First-principles data

At the WC level, the point defect Te_Br in a sheet of NbS₂Br₂ (on 1 of 12 sublattice sites) shows a total spin magnetic moment of the cell of 1 Bohr magnetons and a largest on-site spin moment of 0.623 Bohr magnetons.

According to r²SCAN+SOC, the (1 0 0) Pd₂Ta surface in Immm, orthorhombic (d_slab = 5.7 Å) has a mean density of states in a window of roughly ±0.2 eV centred on EF of 1.067 states/eV per atom.

At the vdW-DF2 level, Zn₂NiCo in Fm3̄m, cubic shows a mean density of states in a window of roughly ±0.2 eV centred on EF of 0.542 states/eV per atom and a Fermi velocity averaged over the Fermi surface of 3.623 10⁵ m/s.

At the r²SCAN level, the point defect Pt_Pd (next to 6 Au, 2 Cr and 4 Pd) in Au₂Pd₃Cr in P2/m, monoclinic (on 1 of 12 sublattice sites) shows a ΔE_sub of 0.1 eV.

According to r²SCAN, Ti₂SbS in R3m, rhombohedral has a mean density of states in a window of roughly ±0.4 eV centred on EF of 0.644 states/eV per atom.

According to r²SCAN, the point defect Ta_Zr (site 2 of 2) in Zr₃HfO₈ in I4̄2m, tetragonal (on 1 of 12 sublattice sites) has a total spin magnetic moment of the cell of 0.999 Bohr magnetons and a largest on-site spin moment of 0.705 Bohr magnetons.

According to TM, the (1 0 0) NbYAsO surface in P4/nmm, tetragonal (d_slab = 5.9 Å) (remark: doubtful: it includes the strain energy of another functional's geometry) has a surface energy per unit area of 1.8 J/m².

According to PET-OMat-S (machine-learned potential), the (1 1 0) IrV₂Ti surface in F4̄3m, cubic (d_slab = 4.3 Å) has a surface energy per unit area of 2.3 J/m².

At the r²SCAN level, the (110) surface of Nb4VC5 in C2/m (11.8 Å film) shows a surface energy per unit area of 3.1 J/m².

At the HISS level, Co₂BaB₂ in I4/mmm, tetragonal shows a mean density of states in a window of roughly ±0.4 eV centred on EF of 0.211 states/eV per atom.

According to GGA-PBEsol, Nb13W3 in Amm2 has a mean density of states in a window of roughly ±0.4 eV centred on EF of 1.146 states/eV per atom.

According to SevenNet-l3i5 (machine-learned potential), Sc3GaAlN5 in Imm2 has a softest optical mode frequency at q = 0 (negative if unstable) of -62.45 cm-1.

According to GGA-PBEsol, PtAuGa2 in P-3m1 has a bulk modulus K of 126 GPa.

According to HSE, the point defect V_Rh⁰ (site 3 of 3) in Rh₅Sr₂Ge₄ in Fmmm, orthorhombic (periodic cell with 33 atoms) has a mean density of states in a window of roughly ±0.4 eV centred on EF of 0.297 states/eV per atom.

At the GGA-PBEsol level, Sr₂Li₄AsPH₂ in Amm2, orthorhombic shows a calculated bandgap energy of 1.2 eV.

According to r²SCAN, the point defect P_Sn in stannite-type CZTSe (on 1 of 4 sublattice sites) has a ΔE_sub of 1.9 eV.

According to GGA-PBEsol, the (0001) surface of AlP3 in R-3m (9.1 Å film) has an ionisation energy of 5.6 eV.

According to GGA-PBEsol, the point defect Rh_Cu⁰ (4-fold site) in Cu₃Rh₃S₈ in R3̄m, rhombohedral (periodic cell with 28 atoms) has a mean density of states in a window of roughly ±0.4 eV centred on EF of 0.577 states/eV per atom.

According to GGA-PBEsol, Sn₂Zr₈C₄SbAs in Imm2, orthorhombic has a formation energy from the elements of -0.9 eV atom⁻¹.

According to r²SCAN, ZnAg₂Ni₁₀Sb₃ in Pmm2, orthorhombic (well-separated dopants) has a closest separation of the Ag atom pair of 5.613 Å.

According to HSE, Y3Cu9ZnGa5 in C2/m (close pair) (remark: doubtful: it includes the strain energy of another functional's geometry) has a binding energy Eb of the defect pair (negative for attraction) of 0.049 eV.

At the TM level, the point defect Ti_Al⁰ (next to 8 Al and 4 Mo) in Al₅MoTi₂ in P4/mmm, tetragonal (periodic cell with 32 atoms) shows a mean density of states in a window of roughly ±0.4 eV centred on EF of 0.689 states/eV per atom.

According to GGA-PBEsol, the (101̄0) Ga₃RuSr₂ surface in P6₃/mmc, hexagonal (d_slab = 9.9 Å) has a surface energy per unit area of 0.8 J/m².

At the r²SCAN level, the (101̄1) Fe₂BaH₆ surface in P6/mmm, hexagonal (d_slab = 6.2 Å) shows an electron affinity (EA) of 3.3 eV.

According to optB88-vdW, Ga substituting for In in Hf10In3Sb3 in P-62m (1 in 6) has a mean density of states in a window of roughly ±0.4 eV centred on EF of 0.619 states/eV per atom.

According to MS-B86bl, the point defect V_Te⁰ (next to 1 Ga and 5 In) in Ga₃In₅Te₈ in I4/mmm, tetragonal (32-atom supercell, elemental reference states) (remark: doubtful: it includes the strain energy of another functional's geometry) has a defect formation energy of 1.5 eV.

At the HSE12s level, the point defect V_In⁰ (site 1 of 2) in In₂Cu₄TiMg in P4/mmm, tetragonal (periodic cell with 32 atoms) shows a mean density of states in a window of roughly ±0.4 eV centred on EF of 0.314 states/eV per atom.

According to GGA-PBEsol, Hg substituting for Al in NiAl2O4 in I41/amd (1 in 8) (remark: doubtful) has a ΔE_sub of 8.1 eV.

According to optB88-vdW, the point defect Pt_Pd (site 1 of 3) in AlGa₃Pd₄La₂ in C222, orthorhombic (on 1 of 12 sublattice sites) (remark: doubtful: it includes the strain energy of another functional's geometry) has a ΔE_sub of -0.3 eV.

According to r²SCAN+rVV10, the (010) surface of Au2Ag3 in Immm (8.2 Å film) has a work function φ of 4.5 eV.

According to HISS, the point defect In_Mg in Pd₆TaMg in P4/mmm, tetragonal (on 1 of 4 sublattice sites) has a mean density of states in a window of roughly ±0.4 eV centred on EF of 0.152 states/eV per atom.

According to r²SCAN, a neutral Pd vacancy (4-fold site) in Y2Pd3CuGa4 in P-4m2 (30-atom cell) has a mean density of states in a window of roughly ±0.4 eV centred on EF of 0.485 states/eV per atom.